Compound & Symmetry & Case & Theory & E$_{strain}$ [meV/atom] & Tension-positive uniaxial stress [GPa] \\
\hline
rhombohedral GaCuPCl & R3m, #160 & [0001] axis strained uniaxially by +4.5% & PBE & 10.45 & 3.635 \\
rhombohedral Li$_2$SbNbO$_6$ & R$\bar{3}$, #148 & [0001] axis strained uniaxially by +1.5% & MACE-MPA-0 (machine-learned potential) & 1.467 & 2.844 \\